Calculated properties

amorphous HfO2 with 6.7 OH/nm², reaction C6H5S* + H* → PhSH at a full inhibitor layer of benzenethiol (bound by PhSH + OH* → C6H5S* + H2O; 4.2 per nm²), 1.19 nm² periodic slab model | transition-state theory on ωB97M-V//r²SCAN+rVV10 (remark: r2SCAN+rVV10 missed its lab check on layers' densities and losses; one patch of a glass that a learned potential made; the loss may only thin the layer) | log10 of the net rate per site in s⁻¹ at 150 °C, ignoring competing reactions: 0.1 | log10 of the net rate per site in s⁻¹ at 250 °C, ignoring competing reactions: 3.6 | log10 of the net rate per site in s⁻¹ at 350 °C, ignoring competing reactions: 6.0 | log10 of the net rate per site in s⁻¹ at 450 °C, ignoring competing reactions: 7.6
a-Si3N4 with 4.3 NH2/nm² and 4.3 NH/nm², reaction [CH3O3S]* + Mo(CO)6 → [CH3O3S]Mo(CO)5* + CO at a full inhibitor layer of methanesulfonic acid (bound by MeSO3H + NH2* → CH3SO3* + NH3; 3.4 per nm²), 1.16 nm² surface unit cell, gas-phase pressure of 10 Pa | transition-state theory on HSE06-D3(BJ)//r²SCAN+rVV10 (remark: not checked against measurements; its edge-sharing tetrahedra may be unusually reactive; one patch of a glass that a learned potential made; the slab has a lower form; with estimated vibrations) | log10 of the net rate per site in s⁻¹ at 150 °C, ignoring competing reactions: -8.1 | log10 of the net rate per site in s⁻¹ at 250 °C, ignoring competing reactions: -6.5 | log10 of the net rate per site in s⁻¹ at 350 °C, ignoring competing reactions: -5.4
bare Cu(111), reaction HfCp(NMe2)3 → C11H22HfN3* + H* (by C-H scission; HfCp(NMe2)3 = (cyclopentadienyl)tris(dimethylamido)hafnium) at a full inhibitor layer of aniline (bound by aniline → C6H6N* + ½ H2; 5.4 per nm²), less one molecule per cell,, 1.48 nm² cell, gas at 10 Pa | transition-state theory on rev-vdW-DF2//r²SCAN+rVV10 (remark: not checked against measurements; a product has no bond to the surface, and might desorb; an unconfirmed saddle; with estimated vibrations) | log10 of the net rate per site in s⁻¹ at 150 °C, ignoring competing reactions: -25.0 | log10 of the net rate per site in s⁻¹ at 250 °C, ignoring competing reactions: -20.7 | log10 of the net rate per site in s⁻¹ at 350 °C, ignoring competing reactions: -17.8
clean TiN(100), reaction MeSH → SMe* + H* (by S-H scission, on the surface's metal atoms; MeSH = methanethiol), 1.16 nm² surface unit cell, gas-phase pressure of 10 Pa | transition-state theory on optB88-vdW//r²SCAN+rVV10 (remark: r2SCAN+rVV10 missed its lab check on sticking probabilities; a structure isn't fully relaxed; assumes that the H is carried off) | log10 of the net rate per site in s⁻¹ at 150 °C, ignoring competing reactions: 3.2 | log10 of the net rate per site in s⁻¹ at 250 °C, ignoring competing reactions: 2.7 | log10 of the net rate per site in s⁻¹ at 350 °C, ignoring competing reactions: 2.4 | log10 of the net rate per site in s⁻¹ at 450 °C, ignoring competing reactions: 2.2
bare tungsten(110), reaction [C7H5O]* + MoCl5 → Cl* + [C7H5O]MoCl4* at a full inhibitor layer of benzaldehyde (bound by benzaldehyde → C7H5O* + ½ H2; 2.0 per nm²), 1.48 nm² surface unit cell, gas-phase pressure of 10 Pa | transition-state theory on rev-vdW-DF2//r²SCAN+rVV10 (remark: not checked against measurements; the product can fall back, so it assumes a further step that takes 1 s; with estimated vibrations) | log10 of the net rate per site in s⁻¹ at 250 °C, ignoring competing reactions: 1.7 | log10 of the net rate per site in s⁻¹ at 400 °C, ignoring competing reactions: -0.2 | log10 of the net rate per site in s⁻¹ at 550 °C, ignoring competing reactions: -2.7
bare Ru(0001), reaction HfCp(OMe)3 → Hf(C5H5)(OMe)2* + OMe* (HfCp(OMe)3 = (cyclopentadienyl)trimethoxohafnium), 1.01 nm² cell, gas at 10 Pa | transition-state theory on optB88-vdW//r²SCAN+rVV10 (remark: r2SCAN+rVV10 missed its lab check on sticking probabilities; the product can fall back, so it assumes a further step that takes 1 s; with estimated vibrations) | log10 of the net rate per site in s⁻¹ at 150 °C, ignoring competing reactions: -0.9 | log10 of the net rate per site in s⁻¹ at 250 °C, ignoring competing reactions: -0.8 | log10 of the net rate per site in s⁻¹ at 350 °C, ignoring competing reactions: -0.9 | log10 of the net rate per site in s⁻¹ at 450 °C, ignoring competing reactions: -2.8
amorphous SiO2 with 4.1 OH per nm², reaction O-H* + MoF6 → O-MoF5* + HF at a full inhibitor layer of bis(dimethylamino)dimethylsilane (bound by SiMe2(NMe2)2 + H* → SiC4H12N* + C2H7N; 2.1 per nm²), less one molecule per cell,, 1.45 nm² cell, gas at 10 Pa | transition-state theory on r²SCAN+rVV10 (remark: not checked against measurements; its electronic state is in doubt; one patch of a glass that a learned potential made; the reference layer relaxed to a lower form; the slab has a lower form; with estimated vibrations) | log10 of the net rate per site in s⁻¹ at 250 °C, ignoring competing reactions: -4.0 | log10 of the net rate per site in s⁻¹ at 400 °C, ignoring competing reactions: -3.0 | log10 of the net rate per site in s⁻¹ at 550 °C, ignoring competing reactions: -2.3
amorphous TiO2 with 4.1 OH/nm², reaction [C4H9S]* + Ru(EtCp)2 → EtCp* + [C4H9S]Ru(EtCp) (Ru(EtCp)2 = bis(ethylcyclopentadienyl)ruthenium) at a full inhibitor layer of butanethiol (bound by BuSH + OH* → C4H9S* + H2O; 2.7 per nm²), 1.46 nm² surface unit cell, gas-phase pressure of 10 Pa | transition-state theory on r²SCAN+rVV10 (remark: not checked against measurements; from a constrained structure, not a true saddle; one patch of a glass that a learned potential made; the constraint may raise the top; the products lie above the transition state; the separated products may be too high; with estimated vibrations) | log10 of the net rate per site in s⁻¹ at 150 °C, ignoring competing reactions: -16.1 | log10 of the net rate per site in s⁻¹ at 250 °C, ignoring competing reactions: -13.3 | log10 of the net rate per site in s⁻¹ at 350 °C, ignoring competing reactions: -11.4
amorphous Al2O3 with 7.2 OH/nm², reaction O-H* + MoO2Br2 → O-MoO2Br* + HBr at a full inhibitor layer of acetylacetone (enol) (bound by Hacac + OH* → C5H7O2* + H2O; 3.6 per nm²), less one molecule per cell,, 1.11 nm² surface unit cell, gas-phase pressure of 10 Pa | transition-state theory on ωB97M-V//r²SCAN+rVV10 (remark: not checked against measurements; an unconfirmed saddle; one patch of a glass that a learned potential made; the slab has a lower form; with estimated vibrations) | log10 of the net rate per site in s⁻¹ at 250 °C, ignoring competing reactions: 4.1 | log10 of the net rate per site in s⁻¹ at 400 °C, ignoring competing reactions: 3.9 | log10 of the net rate per site in s⁻¹ at 550 °C, ignoring competing reactions: 3.4
bare molybdenum(110), reaction MoO2Cl2 → MoO2Cl* + Cl* at a full inhibitor layer of isopropanol (bound by iPrOH → C3H7O* + ½ H2; 3.9 per nm²), less one molecule per cell,, 1.54 nm² surface unit cell, gas-phase pressure of 10 Pa | transition-state theory on r²SCAN+rVV10 (remark: not checked against measurements; an upper limit; with estimated vibrations) | log10 of the net rate per site in s⁻¹ at 250 °C, ignoring competing reactions: 4.2 | log10 of the net rate per site in s⁻¹ at 400 °C, ignoring competing reactions: 4.2 | log10 of the net rate per site in s⁻¹ at 550 °C, ignoring competing reactions: 4.1
Cu2O(100) with 5.6 bridging OH per nm² (a model of copper's native oxide), reaction O-H* + butanal → O-(butanal·H)*, 1.43 nm² cell, gas at 10 Pa | transition-state theory on rev-vdW-DF2//r²SCAN+rVV10 (remark: this method missed its lab check on sticking probabilities; the product can fall back, so it assumes a further step that takes 1 s) | log10 of the net rate per site in s⁻¹ at 150 °C, ignoring competing reactions: -9.8 | log10 of the net rate per site in s⁻¹ at 250 °C, ignoring competing reactions: -8.2 | log10 of the net rate per site in s⁻¹ at 350 °C, ignoring competing reactions: -8.7 | log10 of the net rate per site in s⁻¹ at 450 °C, ignoring competing reactions: -9.5
Si(100)-(2×1) with two H per dimer, one on each dimer atom, reaction [C4H9O3P]H* + HfCl4 → [C4H9O3P]HfCl3* + HCl at a full inhibitor layer of butylphosphonic acid (bound by BuPO3H2 + H* → PC4H10O3* + H2; 5.1 per nm²), 1.18 nm² surface unit cell, gas-phase pressure of 10 Pa | transition-state theory on rev-vdW-DF2//r²SCAN+rVV10 (remark: not checked against measurements; a chelated product may be lower; from a constrained structure, not a true saddle; the products lie above the transition state; with estimated vibrations) | log10 of the net rate per site in s⁻¹ at 150 °C, ignoring competing reactions: -22.8 | log10 of the net rate per site in s⁻¹ at 250 °C, ignoring competing reactions: -18.1 | log10 of the net rate per site in s⁻¹ at 350 °C, ignoring competing reactions: -14.9
bare Ge(100) slab with buckled Ge–Ge dimers in p(2×2) periodicity, reaction Ge2H6 → GeH2(GeH3)* + H*, 1.28 nm² surface unit cell, gas-phase pressure of 10 Pa | transition-state theory on optB88-vdW//r²SCAN+rVV10 (remark: r2SCAN+rVV10 missed its lab check on sticking probabilities; a lower path may exist; the product can fall back, so it assumes a further step that takes 1 s; with estimated vibrations) | log10 of the net rate per site in s⁻¹ at 150 °C, ignoring competing reactions: 2.2 | log10 of the net rate per site in s⁻¹ at 250 °C, ignoring competing reactions: 1.5 | log10 of the net rate per site in s⁻¹ at 350 °C, ignoring competing reactions: -0.4 | log10 of the net rate per site in s⁻¹ at 450 °C, ignoring competing reactions: -1.8
hydroxylated m-ZrO2(-111) with 4.5 bridging OH/nm², reaction O-H* + Ru(EtCp)2 → O-Ru(EtCp)* + EtCpH (Ru(EtCp)2 = bis(ethylcyclopentadienyl)ruthenium) at a full inhibitor layer of butanal (bound by butanal + H* → C4H9O*; 3.0 per nm²), less one molecule per cell,, 1.33 nm² surface unit cell, gas-phase pressure of 10 Pa | transition-state theory on HSE06-D3(BJ)//r²SCAN+rVV10 (remark: not checked against measurements; an unconfirmed saddle; the separated products may be too high; with estimated vibrations) | log10 of the net rate per site in s⁻¹ at 150 °C, ignoring competing reactions: -19.7 | log10 of the net rate per site in s⁻¹ at 250 °C, ignoring competing reactions: -15.9 | log10 of the net rate per site in s⁻¹ at 350 °C, ignoring competing reactions: -13.6